{"compound": "clean Pt(111)", "system": "C atom (in C9H9O3Ru; bonded to 2 H and C, and to Pt of the surface) of the adsorbed product of the step Ru(dmbd)(CO)3 → C9H9O3Ru* + H* (Ru(dmbd)(CO)3 dissociates at a C-H bond of one of the diene's methyls; dmbd = 2,3-dimethylbutadiene), 0.94 nm⁻² coverage", "method": "PBEsol ΔSCF on r²SCAN+rVV10 geometries", "remark": "its lab check passed, but had no case like this; the program warned about the relaxation's electronic state; the product may have lower forms", "C 1s core-level binding energy (CLBE, Fermi-level reference, aligned to one measured peak) [eV]": 283.70}
{"compound": "non-crystalline In-Zn oxide of metal composition In:Zn = 1:2", "system": "Zn atom (bonded to 3 O; 3.29 Å from the defect) at an O vacancy holding two H (charge +2; as one H on metal and a hydroxyl; the missing O was bonded to 2 In and 2 Zn; nearest metals Zn at 2.0 Å, In at 2.1 Å, In at 2.6 Å, Zn at 3.0 Å and Zn at 3.0 Å)", "method": "HSE06 on r²SCAN geometries", "remark": "such values missed their lab check; a learned potential made the glass", "⁶⁷Zn NMR quadrupolar coupling parameter C_Q [MHz]": 53.7}
{"compound": "bare (10-10) face of AlN", "system": "C atom (bonded to 3 H and Si; one of 3 alike) of intact adsorbed SiMe3Cl, 1.08 nm⁻² coverage", "method": "r²SCAN+rVV10", "remark": "at best metastable, as a reacted form is lower", "d_C-H [Å]": 1.09, "d_C-Si [Å]": 1.85, "height along the surface normal, measured from the adsorbate-free slab's topmost heavy atom [Å]": 3.2}
{"compound": "C", "space_group": "Fd-3m, No. 227", "system": "complex formed by the H interstitial and a monovacancy (H(i)–V(C)), charge -2, spin 1/2, about Cs symmetry, nucleus: C with 4 C at 1.53 to 1.55 Å, 2.43 Å from the atom with the most spin, mean of 4 alike", "method": "r²SCAN on HSE06 geometries", "remark": "in a test radical the isotropic part was over 25% off the all-electron value", "isotropic ¹³C hyperfine coupling constant [MHz]": 22.2, "¹³C anisotropic hyperfine parameter b (A∥ = a + 2b) [MHz]": 2.77}